DFT-HSE06 gives the Au_{Pt} defect in Zr4PtGa3 (Pmm2) (1 of 4 replaced) a near-Fermi-level density of states (DOS, window half-width ≈ 0.4 eV) of 0.493 states/eV per atom. DFT (LDA) gives SrMgAg (Pnma) a near-Fermi-level density of states (DOS, window half-width ≈ 0.4 eV) of 0.577 states/eV per atom.